Computed values

* Mo (Im-3m), Al-H pair (Al on Mo's site and interstitial H), 108-site supercell, 4.76 Å apart, sharing 1 host neighbour, H beside 4 Mo: r²SCAN (remark: not checked against measurements) binding energy (positive for attraction) 0.050 eV